Calculated properties

Within hybrid DFT (HSE06), PtIn2 [I4/mcm] is found to have a D(E) averaged from about 0.4 eV below to about 0.4 eV above EF of 0.339 states/eV per atom. Within r²SCAN+D3(BJ), Mo3ReS6Te2 [Imm2] is found to have a D(E) averaged from about 0.4 eV below to about 0.4 eV above EF of 0.278 states/eV per atom. Within DFT-PBEsol, Ta3NbMo2 [I4/mmm] (I4/mmm order with 56% unlike pairs) is found to have a D(E) averaged from about 0.4 eV below to about 0.4 eV above EF of 0.976 states/eV per atom and an energy per atom referenced to the P4/mmm atomic arrangement of 7.910 meV per atom. Within optB88-vdW, Ge4Si7C [Pm] is found to have a D(E) averaged from about 0.4 eV below to about 0.4 eV above EF of 0.066 states/eV per atom.